First-principles data

molybdenite (molybdenum(IV) sulfide) in #194, Li-on-Mo substitution, 1 in 8 / MS-B86bl (remark: doubtful: it includes the strain energy of another functional's geometry) / substitutional energy 4.65 eV
L12 Cu3Pt, Si-on-Pt substitution, 1 in 8 / HSE06 (remark: doubtful: it includes the strain energy of another functional's geometry) / substitutional energy 0.20 eV
Cu2ZnIn2S5 in P1, Hg substituting for In (site 1 of 2), 1 in 8 / PBEsol / substitutional energy 1.22 eV
In3Pt2 in #164, Ni-on-In substitution (11-fold site), 1 in 18 / PBEsol (remark: doubtful) / substitutional energy 1.40 eV
Ag7Au3Ga in #143, Ni-on-Ag substitution (next to 7 Ag, 2 Au and 2 Ga), 1 in 21 / r2SCAN / substitutional energy 0.49 eV
AgCu3Zn4 in #123, Cd-on-Cu substitution (site 3 of 3), 1 in 12 / HSE06 (remark: doubtful: it includes the strain energy of another functional's geometry) / substitutional energy 0.68 eV
Ba3Sn2O7 in I4/mmm, Ta substituting for Sn, 1 in 4 / r2SCAN+rVV10 (remark: doubtful: it includes the strain energy of another functional's geometry) / substitutional energy -2.98 eV
Fe3Al in Fm-3m, Co substituting for Fe (next to 8 Fe), 1 in 24 / r2SCAN+rVV10 (remark: doubtful: it includes the strain energy of another functional's geometry) / substitutional energy -0.15 eV
MnAl2Si in P63/mmc, Fe substituting for Al, 1 in 16 / MACE-MPA-0 (machine-learned potential) / substitutional energy 0.38 eV
Ir3V in #221, In-on-Ir substitution, 1 in 24 / PBEsol / substitutional energy 1.50 eV
ordered PbSe0.5Te0.5 in #6, Bi-on-Te substitution (site 3 of 3), 1 in 6 / HSE06 / substitutional energy 1.75 eV
AsSe2 in #12, S-on-Se substitution (site 3 of 4), 1 in 24 / LDA / substitutional energy -0.13 eV
HfZr2S6 in R-3, Ta substituting for Hf, 1 in 4 / HSE06+D3(BJ) (remark: doubtful: it includes the strain energy of another functional's geometry) / substitutional energy 2.53 eV
AlIn2N8Sc5 in #21, O-on-N substitution (next to 1 Al, 1 In and 4 Sc), 1 in 16 / TM (remark: doubtful: it includes the strain energy of another functional's geometry) / substitutional energy -2.42 eV
ZnMn2Te4 in I41/amd, Ga substituting for Zn, 1 in 4 / r2SCAN / substitutional energy 0.08 eV
AuPd2 in #139, Ga-on-Au substitution, 1 in 9 / r2SCAN+SOC (remark: doubtful: it includes the strain energy of another functional's geometry) / substitutional energy -1.36 eV
beta-dibarium titanate, Se-on-Ti substitution, 1 in 4 / r2SCAN+D3(BJ)-ATM (remark: doubtful: it includes the strain energy of another functional's geometry) / substitutional energy 8.11 eV
cubic BaSnO3 in Pm-3m, Lu substituting for Sn, 1 in 8 / r2SCAN / substitutional energy -3.24 eV
CdHg4Se2Te3 in #22, Sb-on-Te substitution (next to 4 Hg), 1 in 9 / r2SCAN / substitutional energy 1.09 eV
Mg3Au12In in P4/mmm, Li substituting for Au (site 4 of 5), 1 in 24 / optB88-vdW (remark: doubtful: it includes the strain energy of another functional's geometry) / substitutional energy -0.64 eV
wurtzite-stannite CZGS, W-on-Zn substitution, 1 in 4 / HSE06 / substitutional energy 4.25 eV
manganese(II) selenide (MnSe) in #25, Ga-on-Mn substitution (7-fold site), 1 in 12 / r2SCAN / substitutional energy 1.85 eV
D022 niobium trialuminide, Zr-on-Al substitution (site 1 of 2), 1 in 27 / HSE06 / substitutional energy 1.07 eV
rock salt hafnium monocarbide in #225, Na-on-Hf substitution, 1 in 16 / HSE06 / substitutional energy 8.17 eV